Computed values

Q: What does r²SCAN give for Ga2CuTa [No. 123]?
A: The atomic volume is 15 Å³ per atom.